Simulation summary

Task: estimate the r²SCAN result for the (11-20) surface of BaScIrO6 in P312 (8.0 Å film).
Answer: density of states within about 0.2 eV of the Fermi level 0.372 states/eV per atom, spin polarisation near the Fermi level 74.27 % and largest spin moment on one atom 1.109 μB

Task: estimate the WC result for the (110) surface of RaSrCdSb2 in Cmc21 (9.4 Å film) (remark: doubtful: it includes the strain energy of another functional's geometry).
Answer: surface energy 0.68 J/m²

Q: What does PBE0-1/3 give for Zr substituting for Ti in Fe2TiO5 in C2/c (1 in 4)?
A: The calculated widest gap near the Fermi level is 5.297 eV, the calculated gap between filled and empty levels is 5.297 eV, the net spin moment of the cell is 0.000 μB and the largest spin moment on one atom is 4.121 μB.
Experimentally, undoped Fe2TiO5 (pseudobrookite, Cmcm) has a band gap of 2.3 eV.

Task: estimate the rVV10 result for As₂Sb₂Te₂Se in P2₁/m, monoclinic.
Answer: density 5.901 g/cm³, mean distance to the nearest neighbour 2.871 Å, lattice constant a 7.205 Å, lattice constant b 4.181 Å, lattice constant c 13.81 Å and β of the conventional cell 100.3 °

Q: What does HSE06 give for a neutral Mg interstitial in Ba3SrMg8 in R3m (48-atom cell)?
A: The density of states within about 0.4 eV of the Fermi level is 0.715 states/eV per atom.

Task: estimate the PBEsol+D3 result for the (101) surface of Ga2SnBi2 in I4/mmm (7.5 Å film).
Answer: work function 4.06 eV

Task: estimate the MS-PBEl result for neutral Al on the Ni site (site 1 of 3) in CoNi₃Cu₂Al₆ in Amm2, orthorhombic (24-atom cell, from the pure elements) (remark: doubtful: it includes the strain energy of another functional's geometry).
Answer: defect formation energy 1.94 eV

Q: What does LDA give for Ti₃NbS₈ in P3̄m1, trigonal?
A: The volume is 17.5 Å³ per atom.

Task: estimate the PBEsol result for Cd2TaNbO7 in Cm (remark: doubtful).
Answer: hole mass (harmonic mean over directions) 1.656 m_e

Q: What does r²SCAN give for the (10-10) surface of Ag5Cu4 in P31m (16.5 Å film)?
A: The work function is 4.20 eV.

Task: estimate the BLYP result for the (100) surface of YbCuAs2 in P4/nmm (3.9 Å film).
Answer: work function 3.99 eV

Task: estimate the LDA result for ditungsten trinitride (W₂N₃) in P6₃/mmc, hexagonal.
Answer: density of states within about 0.4 eV of the Fermi level 0.407 states/eV per atom

Task: estimate the HSE06 result for a (100) film of TiAu (about 14 Å thick).
Answer: calculated band gap 0.00 eV

Q: What does r²SCAN give for a Si substitutional on Te in zinc telluride (ZnTe) (1 in 16) (remark: doubtful: the moment doesn't fit the electron count, so bands are partly filled on this k-mesh)?
A: The net spin moment of the cell is 0.889 μB and the largest spin moment on one atom is 0.174 μB.

Task: estimate the r2SCAN+SOC result for Ta3TiV6Cu2 in R3m (remark: doubtful: it includes the strain energy of another functional's geometry).
Answer: energy of formation -0.01 eV per atom

Q: What does optPBE-vdW give for the (11-20) surface of δ-Pd2Al3 in P-3m1 (6.3 Å film)?
A: The surface energy is 1.38 J/m².